Calculated properties

With PBE+D3(BJ), we obtain for monoclinic WReS4 [No. 8] a density of states within about 0.2 eV of the Fermi level of 0.433 states/eV per atom.

Calculations on a slab model of the (111) surface of Au (thickness ~7 Å, Pt replacing the outermost Au atoms) with DFT-PBEsol yield a density of states within about 0.2 eV of the Fermi level of 1.533 states/eV per atom.

Calculations on a neutral Ag(Al) center (next to 3 Ag and 9 Al) in monoclinic AgAl6 [No. 12] (28-atom cell, Al-rich growth conditions) with DFT-PBEsol yield a formation energy of -0.19 eV.

With DFT-r2SCAN, we obtain for the (001) surface of bcc In (9.3 Å slab) a work function of 4.00 eV. Experiment gives In (I4/mmm) a work function of 4.09 eV (polycrystal, photoelectric effect).